According to r2SCAN+rVV10, the Mo adatom on single-layer 1T-PtSe2 has a distance to the closest Se atom at the transition state for the easiest surface hop of 2.41 Å, a hTS of the easiest hop (zero at the clean surface's outermost atom) of 0.99 Å, a q_Bader at the saddle point of the easiest hop of 0.86 e and an absolute value of the Hirshfeld-projected spin moment on the adatom, easiest-hop TS of 3.37 μ_B.
At the HSE06 on r2SCAN geometries level, an O atom (bonded to 4 Zn at 1.90 to 2.07 Å) in a-InZnO (In:Zn = 1:5) (quenched structure 3, no defects) (remark: such values missed their lab check; a learned potential made the glass) shows a ¹⁷O NMR quadrupolar coupling parameter C_Q of 1.50 MHz.
According to r²SCAN, Mg on In's site next to Si on In's site in zinc-blende InP [F-43m] (charge 0, Cs symmetry, local vibrational mode: the 11th highest of 12 found about its light atoms, in a phonon gap) (remark: further local modes may be missing) has a proportion of the vibrational mode's kinetic energy localised on the magnesium of the defect of 0.23, a higher of the kinetic energy distribution (KED) fractions for the 2 phosphorus atoms 2.51 Å from the defect's magnesium of 0.10, a proportion of the vibrational mode's kinetic energy localised on the silicon of the defect of 0.07, a squared amplitude of the normalized mass-weighted eigenvector on an In atom close to the defect of 0.07, a lesser of the fractional contributions to the mode kinetic energy from the 2 P neighbours 2.51 Å away from the Mg of the defect of 0.07 and a higher of the kinetic energy distribution (KED) fractions for the 2 phosphorus atoms 2.32 Å from the defect's silicon of 0.06.
According to r²SCAN, an O atom (bonded to 3 Ga; 2.82 Å from the defect) at an O vacancy holding one H (charge +1; as H on metal; the missing O was bonded to 2 Ga and 1 Zn; nearest metals Ga at 1.7 Å, Zn at 2.0 Å, Ga at 2.5 Å, Zn at 2.9 Å and Ga at 3.1 Å) in a-GaZnO (Ga:Zn = 2:1) (remark: not checked against measurements; a learned potential made the glass; includes a lasting rearrangement of the glass; without the cell's charged background, about 0.2 eV higher per unit of positive charge; with the core hole its sign may differ) has an O 1s binding energy shift without final-state effects, relative to the O average in the defect-free film of -0.03 eV and an initial-state ΔBE(O 1s) vs. the same atom without the defect of -0.13 eV.